DFT results

HSE06 predicts that the ordered PbZr₀.₄Ti₀.₆O₃(010) surface (Pmm2, orthorhombic) (terminated by a half-occupied layer of PbO over ZrO₂, PbO and TiO₂, from the bulk band edges) has an E_vac − E_VBM of 6.1 eV.
r²SCAN+rVV10 with HSE06 band edges predicts that a Cd-on-Ag antisite (CdAg) in InCd₂AgSe₄ (I4̄2m, tetragonal) (at the chemical potential limit most favorable to the defect) has a defect formation energy at mid-gap of -0.13 eV.
r²SCAN predicts that the fluorite-type Sn₂Pt(100) surface (Fm3̄m, cubic) (terminated by a half-occupied layer of Pt over 2 Sn) has a direction-averaged surface stress (tensile positive) of 0.0 N/m.
r²SCAN predicts that the Nb₂CaO₆(101̄) surface (C2/m, monoclinic) (terminated by O over O and NbO) has a calculated surface gap of 3.58 eV.
r²SCAN+U predicts that the TiFe₂O₅(001) surface (C2/c, monoclinic) (terminated by O over Fe, from the bulk band edges) has an electron affinity of 4.7 eV.
r²SCAN with HSE06 band edges predicts that K replacing Ba (KBa) in Ba₆SrZrB₆O₁₈ (R3̄, rhombohedral) (at the chemical potential limit most favorable to the defect) (remark: further charges may be stable) has a defect formation energy at mid-gap of -0.44 eV.
r²SCAN+rVV10 with HSE06 band edges gives an interstitial Cr atom (Crᵢ) in 2H-WSe₂ (remark: further charges may be stable) a (2+/+) thermodynamic transition level above the valence band edge of 0.02 eV and a (2+/+) thermodynamic transition level below the conduction band edge of 1.48 eV.
r²SCAN+rVV10 gives the ScPSe₂S₂(001) surface (P1̄, triclinic) (terminated by S over Se) a surface energy γ of 0.1 J/m2.
r²SCAN with HSE06 band edges predicts that S on As's site in ZnAs2 (P43212) (site 8b at 0.0 0.98 0.87) has a number of unpaired spins in charge state +1 of 0.00, a number of unpaired spins in charge state 0 of 1 and a number of unpaired spins in charge state -1 of 0.00.
DD-RSH-CAM predicts that Al on Sn's site in Ti2SnO6 (P-31m) has a (0/-) thermodynamic transition level above the valence band edge of 1.69 eV and a (0/-) thermodynamic transition level below the conduction band edge of 2.68 eV.
r²SCAN gives a neutral Mn vacancy in MnFe3 (P63/mmc) (site 2c at 1/3 2/3 0.25, Mn-rich) a defect formation energy of 1.7 eV.
r²SCAN with HSE06 band edges gives Ta replacing Al (TaAl) in AlN (at the chemical potential limit most favorable to the defect) an energy of formation for net charge +2 with the electron chemical potential at the VBM of -3.42 eV, an energy of formation for net charge +1 with the electron chemical potential at the VBM of 0.04 eV, an energy of formation for net charge 0 with the electron chemical potential at the VBM of 4.18 eV, an energy of formation for net charge -1 with the electron chemical potential at the VBM of 9.66 eV, an energy of formation for net charge -2 with the electron chemical potential at the VBM of 15.29 eV and an energy of formation for net charge -3 with the electron chemical potential at the VBM of 21.48 eV.